DFT results

* an O vacancy with added 2 F near the interface of monoclinic HfO2(001) on amorphous SiO2, 0.6 Å into the amorphous SiO2 from interface 1: HSE06 (remark: one site in one model; this method missed its lab check) (0/-2) charge transition level above the VBM of monoclinic HfO2 5.30 eV